Computed values

## fluorite-type platinum dialuminide(110) slab in Fm-3m, 8.4 Å film
DFT (PBEsol) results
remark: doubtful: it includes the strain energy of another functional's geometry
surface energy: 1.47 J/m^2

## TiSi in Cmmm, (010) surface, 12.6 Å film
PET-OMat-S (machine-learned potential) results
surface energy: 1.03 J/m^2

## HfSiC2(11-20) slab in P3m1, 10.0 Å film
SevenNet-0 (machine-learned potential) results
surface energy: 1.89 J/m^2

## SnSi3C4(11-20) slab in P3m1, 4.8 Å film
PET-MAD-S 1.6 (machine-learned potential) results
surface energy: 2.30 J/m^2